DFT results

[LAK on r2SCAN geometries] amorphous oxide of In and Ga in the atomic ratio 1:1, O atom (bonded to 4 In at 2.09 to 2.31 Å), defect-free, quenched sample 3 (remark: such values missed their lab check; a learned potential made the glass; the sign means little, as η is near 1): C_Q(¹⁷O) = 2.92 MHz
[HSE06 on r2SCAN geometries] AlN (space group P63mc), I2 stacking fault on (0001), under 3% compressive strain along the plane's normal, counting the work against that constant stress: potential energy offset for electrons across the fault, cation-face side minus anion-face side = -0.806 eV
[r2SCAN] Al3Zr (space group Pm-3m), interstitial Al, Al-Al dumbbell on Al's site, oriented about ⟨001⟩: relaxation volume in a 108-site supercell = 21.9 Å³
[PBEsol on r2SCAN+rVV10 geometries] anatase-phase TiO2 in which 2 Y and 1 W replace Ti atoms in a cell of 8 formula units, lowest arrangement found, stress-free, space group P1, the ideal anatase cell's axes a ≤ b (remark: not checked against measurements; the anatase cell is partly reconstructed): mean Z*_aa(Ti) = 6.02 e, average Born dynamical charge of Ti along b = 5.93 e, mean Z*_cc(Ti) = 4.62 e, mean Z*_aa(Y) = 4.28 e, average Born dynamical charge of Y along b = 4.59 e, mean Z*_cc(Y) = 4.55 e
[harmonic transition-state theory on rev-vdW-DF2] the reaction Al(CH3)* → Al* + CH3* on Co(0001) (remark: this method missed its lab check on barriers): log10 k_f(200 °C) in s⁻¹ = -0.6, log10 k_f(300 °C) in s⁻¹ = 1.5, log10 k_f(400 °C) in s⁻¹ = 3.0, log10 of the backward rate constant in site⁻¹ s⁻¹ at 300 °C and unit coverages = 7.1
[DD-PBE0 + transition-state theory with r2SCAN prefactors] H interstitial defect in amorphous Ga2O3, 180-atom sample no. 1 (remark: a learned potential made the glass; the activation energy is too high, to judge by measurements): activation energy for defect diffusion (charge +1, 100–400 °C) = 1.52 eV, lg(D_0 / cm² s⁻¹), charge state +1, Arrhenius fit over 100–400 °C = -0.2
[rev-vdW-DF2] hydroxylated m-HfO2(-111) with 2.3 terminal and 2.3 bridging OH groups per nm², band of the skeletal bend at C bonded to Mo and O (mixed with the skeletal bend at Mo bonded to five C and O; the 2nd highest in wavenumber of 3 such; one mode per cell) at the reacting site after the step Mo(CO)6 → Mo(CO)5* + CO, 1.3 nm² cell (remark: not checked against measurements; the product may have lower forms): per-cell infrared absorption intensity for light polarized normal to the surface = 6.6 km/mol
[optB88-vdW//rev-vdW-DF2] Mo(HN(CH3)2)(N(CH3)2)N adsorbed on Mo/N-terminated β-Mo2N(001) (remark: the same calculation in rev-vdW-DF2 missed its lab check): E_form using solid Mo and CH4, NH3 and H2 gases as references = 1.59 eV
[optB88-vdW//rev-vdW-DF2] *CH2NC(CH3)NCH → *CHNC(CH3)NCH + *H on the Al/Co-terminated CoAl(110) facet (remark: not checked against measurements): surface reaction energy ΔE, each adsorbate in its own cell = -0.22 eV
[HSE06 (relaxed in HSE06)] H interstitial in amorphous In-Ga-Zn-O (In:Ga:Zn = 3:1:1), 168-atom sample no. 3, Fermi level at the conduction band minimum, against ½H2 (remark: a learned potential made the glass; not checked against measurements; includes a lasting rearrangement of the glass): most-stable-site formation energy (charge -1, OH plus two adjacent trapped electrons) = 0.11 eV
[ωB97X-D3(BJ)] gaseous CoF3, name: cobalt trifluoride: E_ZPE = 0.163 eV
[r2SCAN] a-InGaZnO4 (cooling rate 270 K/ps), O atom (bonded to 1 In, 1 Ga and 1 Zn; 3.80 Å from the defect) at an O vacancy holding one H (charge +1; as H on metal; the missing O was bonded to 2 In, 1 Ga and 1 Zn; nearest metals In at 2.0 Å, Zn at 2.2 Å, In at 2.8 Å, Ga at 3.3 Å and Ga at 3.5 Å) (remark: not checked against measurements; a learned potential made the glass; includes a lasting rearrangement of the glass; without the cell's charged background, about 0.2 eV higher per unit of positive charge; with the core hole its sign may differ): O 1s binding energy shift in the initial-state approximation, relative to the O mean in the pristine film = -0.10 eV, initial-state O 1s core-level binding energy shift relative to the same atom in the defect-free structure = -0.07 eV
[one-shot HSE06 on r2SCAN+rVV10 orbitals and geometries] slab model of the monoclinic ZrO2 (100) surface (P21/c, free-standing, 8 cation layers), bare (remark: not checked against measurements; the k-mesh can miss a band edge): electron affinity from the bulk CBM, averaged over both surfaces = 3.18 eV
[r2SCAN+rVV10] clean C54-TiSi2(001) surface, tetraisopropoxohafnium adsorbed, 1.57 nm² cell (remark: includes a rearrangement of the surface; the slab has a lower form): dipole moment change per cell upon adsorption (positive end outward = positive) = 0.44 e Å, change in work function upon adsorption = -0.53 eV, shift in the adsorption energy due to zero-point vibrations = 0.03 eV, entropy change upon adsorption within the harmonic approximation, T = 250 °C, p = 1 bar = -295 J/(mol K)
[r2SCAN] amorphous In-Zn oxide (In:Zn = 1:3), Zn atom (bonded to 5 O; 2.28 Å from the defect) at interstitial H (charge +1; as a hydroxyl; nearest metals Zn at 2.2 Å, Zn at 2.3 Å, In at 2.7 Å, In at 2.8 Å and Zn at 2.9 Å) (remark: not checked against measurements; a learned potential made the glass; without the cell's charged background, about 0.2 eV higher per unit of positive charge; with the core hole its sign may differ): Zn 1s binding energy shift in the initial-state approximation, relative to the Zn mean in the pristine film = 0.05 eV, initial-state Zn 1s core-level binding energy shift relative to the same atom in the defect-free structure = 0.18 eV
[B2GP-PLYP-D3(BJ)//ωB97X-D3(BJ)] dissociative attachment of a free electron to an isolated RhS molecule to form Rh⁻ and S (remark: not checked against measurements; an atom's spin-orbit lowering may be too small): thermodynamic threshold energy at 0 K = 2.75 eV
[HSE06 on r2SCAN+rVV10 geometries] a 5-layer stack of BN in Ab Ca Ab Ba Ac stacking, sites lettered from the bottom, anions in capitals (remark: not checked against measurements): energy of the top of the valence band measured from the vacuum level on the upper side, at 0.95 of the distance from Γ to K = -6.435 eV, share of the VBM partial charge density in layer 1 from the bottom = 16 %, share of the VBM partial charge density in layer 2 from the bottom = 75 %, share of the VBM partial charge density in layer 3 from the bottom = 8 %, share of the VBM partial charge density in layer 4 from the bottom = 1 %, share of the VBM partial charge density in layer 5 from the bottom = 0.00 %
[HSE06 ΔSCF on r2SCAN+rVV10 geometries] non-crystalline SiO2 carrying 4.1 OH per nm² of surface, O atom (in a molecule with no bond to the surface; bonded to C; accepting 2 H bonds from O) of intact adsorbed acetone, coverage 0.69 per nm² (remark: not checked against measurements; one small patch, and a learned potential made the glass; the surface is metastable, as it has a lower form; at best metastable, as a reacted form is lower): core-level O 1s binding-energy shift (relative to O bonded to C in gaseous acetone) = 0.74 eV
[HSE06 + transition-state theory with r2SCAN prefactors] interstitial H in amorphous In-Ga oxide (In:Ga = 1:5), 180-atom sample no. 5 (remark: a learned potential made the glass; the activation energy is too high, to judge by measurements): log10 of the effective defect diffusivity in cm²/s at 100 °C, Fermi level at the conduction band minimum, including trapping at charge -1 = -17.5, log10 of the effective defect diffusivity in cm²/s at 200 °C, Fermi level at the conduction band minimum, including trapping at charge -1 = -14.1, log10 of the effective defect diffusivity in cm²/s at 300 °C, Fermi level at the conduction band minimum, including trapping at charge -1 = -11.9, log10 of the effective defect diffusivity in cm²/s at 400 °C, Fermi level at the conduction band minimum, including trapping at charge -1 = -10.4
[r2SCAN] amorphous oxide of In and Zn in the atomic ratio 1:1, O atom (bonded to 3 In and 1 Zn; 2.51 Å from the defect) at interstitial H (charge -1; as H on metal; nearest metals Zn at 1.7 Å, In at 1.8 Å, Zn at 2.7 Å, Zn at 2.8 Å and Zn at 2.8 Å) (remark: such values missed their lab check; a learned potential made the glass; usually not the lowest form at this charge): C_Q(¹⁷O) = -1.54 MHz, electric field gradient asymmetry parameter = 0.70
[LC-ωPBE-D3(BJ)/SMD//B3LYP-D4] the aqueous cleavage of the Si-O bond of SiF3-OSi(NH2)3 (a cluster model of silicon oxynitride) by water (helped by H3PO4), 3 further explicit waters, etchant at 1 mol/L, associative path (remark: this method missed its lab check): free energy of activation ΔG_act (25 °C, max. rise from reactants or any prior minimum) = 37.0 kJ mol⁻¹, base-10 logarithm of the per-bond Eyring rate in s⁻¹ at 25 °C and an etchant concentration of 1 mol L⁻¹ = 6.3
[RPBE//rev-vdW-DF2] CHCHCC* dissociation into C2H2* and C2* on Mo(111) (remark: not checked against measurements): surface reaction energy ΔE, each adsorbate in its own cell = -0.45 eV
[B2GP-PLYP-D3(BJ)//ωB97X-D3(BJ)] the gas-phase dissociative ionization e⁻ + LuI3 → LuI2 + I⁺ + 2 e⁻ (remark: not checked against measurements; includes a large, rough spin-orbit shift): thermodynamic threshold energy at 0 K = 14.09 eV
[PBEsol] ZrSi2 (space group Cmcm), interstitial Cl (remark: not checked against measurements; a host atom left its site as it relaxed): formation energy relative to the most stable Cl site in the extreme Zr-rich limit, where a native defect has zero formation energy = 3.62 eV, formation energy relative to the most stable Cl site in the extreme Si-rich limit, where a native defect has zero formation energy = 2.01 eV, relative formation energy of Cl (most stable site = 0) at chemical potentials midway between the two limits = 2.71 eV